DFT results

| formula | symmetry | case | theory | maximum local spin moment [Bohr magnetons] | energy relative to the unstrained structure [meV atom⁻¹] | longitudinal stress in uniaxial tension (+) or compression (−) [GPa] |
|---|---|---|---|---|---|---|
| MnSe | Pmc2₁ | uniaxially strained by -3% along [100] | LDA | 3.710 | 2.589 | -1.215 |